Crystal & Symmetry & Theory & Lowest zone-centre optic mode frequency (negative when imaginary) [cm⁻¹] \\
\hline
AuBiF6 & Fm-3m & DFT-LDA & -46.27 \\
Ti2PdS6 & P-1 & SevenNet-0+D3(BJ) (machine-learned potential) & 68.27 \\